Computed values

r2SCAN+rVV10 predicts that an unsupported 6-cation-layer ZrO$_{2}$ (010) slab cleaved from the monoclinic P21/c phase (in-plane lattice constants optimized, areas taken before relaxation, unpassivated) (remark: this method missed its lab check) has a change from the bulk in the spacing between cation layers 1 and 2 (counted from the surface, mean of both faces) of -6.8 %, a change from the bulk in the spacing between cation layers 2 and 3 (counted from the surface, mean of both faces) of 2.7 % and a change from the bulk in the spacing between cation layers 3 and 4 (counted from the surface, mean of both faces) of 0.1 %.